DFT results

crystal & symmetry & case & method & remark & result \\
\hline
chalcopyrite CdGeAs$_2$ & - & (110) surface, d$_{slab}$ = 4.2 Å & r²SCAN & - & surface energy per unit area 0.49 J m-2 \\
chalcopyrite CdSiAs$_2$ & I$\bar{4}$2d, tetragonal & - & PET-MAD-S 1.6 (machine-learned potential) & - & average volume per atom 24.0 Å³/atom \\
zincblende HgTe & - & - & Stillinger-Weber (force field) & - & maximum zone-centre vibrational frequency of the computational cell 170.8 cm⁻¹ \\
rocksalt YN & Fm$\bar{3}$m, cubic & (110) surface, d$_{slab}$ = 5.1 Å & SCAN & doubtful: it includes the strain energy of another functional's geometry & surface energy per unit area 2.79 J m-2 \\